Simulation summary

Q: What does DFT (r2SCAN) give for FePb2C6As6 in P-31m?
A: The electronic density of states near the Fermi level (within about 0.4 eV) is 0.454 states/eV per atom.

Task: estimate the optB86b-vdW result for Ta3CuAu2Zn6 in Cmmm.
Answer: electronic density of states near the Fermi level (within about 0.4 eV) 0.376 states/eV per atom

Q: What does DFT (LDA) give for TaNb2MoC4 in P1 (atomic ordering with P1 symmetry) (remark: doubtful: the cells may differ in a second way, such as a distortion that only some of them made, so their differences needn't come from the stated change)?
A: The electronic density of states near the Fermi level (within about 0.4 eV) is 0.310 states/eV per atom.

Q: What does DFT (r2SCAN) give for Nb5WC3N3 in P3m1?
A: The electronic density of states near the Fermi level (within about 0.4 eV) is 0.362 states/eV per atom.

Q: What does SCAN+rVV10 give for HfCo2Ga in P4_2/mmc?
A: The electronic density of states near the Fermi level (within about 0.4 eV) is 0.393 states/eV per atom, the spin polarization P close to the Fermi level is 30.75 % and the largest on-site spin moment is 0.901 μ_B.

Q: What does AM05 give for L12 CoPt3 (spin arrangement: tetrahedral)?
A: The electronic density of states near the Fermi level (within about 0.4 eV) is 1.550 states/eV per atom, the largest on-site spin moment is 1.880 μ_B and the ΔE with respect to the parallel-spin start is 72.60 meV per Co atom.
Experimentally, CoPt3 (Cu3Au type, Pm-3m) has an ordered moment of 1.64 μB (for Co, atomically ordered).

Task: estimate the DFT-PBEsol result for TaTiSi4 in P2/c ((100)-plane biaxial strain: -0.75%).
Answer: electronic density of states near the Fermi level (within about 0.4 eV) 0.279 states/eV per atom, strain energy Es 1.904 meV atom⁻¹ and average in-plane stress (tensile positive) -2.970 GPa

Task: estimate the DFT (r2SCAN) result for HfScZn4 in P63mc.
Answer: electronic density of states near the Fermi level (within about 0.4 eV) 0.806 states/eV per atom, VRH shear modulus G 67.22 GPa, E_VRH 166.6 GPa, elastic tensor component C11 195.7 GPa, elastic tensor component C12 68.68 GPa and elastic tensor component C13 56.63 GPa

Q: What does rev-vdW-DF2 give for InSb2Se4 in Cm (R3m order)?
A: The electronic density of states near the Fermi level (within about 0.4 eV) is 0.376 states/eV per atom and the configurational energy relative to the ordered C2/m structure containing 40% unlike pairs is 19.22 meV atom⁻¹.

Q: What does DFT-PBEsol give for V4Fe7RhSi4 in P-43m?
A: The electronic density of states near the Fermi level (within about 0.4 eV) is 0.963 states/eV per atom, the spin polarization P close to the Fermi level is 51.24 % and the largest on-site spin moment is 0.798 μ_B.

Task: estimate the hybrid DFT (HSE06) result for MoSe2 (molybdenum(IV) selenide) in Pa-3.
Answer: electronic density of states near the Fermi level (within about 0.4 eV) 0.063 states/eV per atom, spin polarization P close to the Fermi level -52.21 % and largest on-site spin moment 2.222 μ_B

Task: estimate the DFT (r2SCAN) result for Nb2Co3Zn2 in R-3m (FM).
Answer: electronic density of states near the Fermi level (within about 0.4 eV) 0.491 states/eV per atom, spin polarization P close to the Fermi level 4.02 % and largest on-site spin moment 1.477 μ_B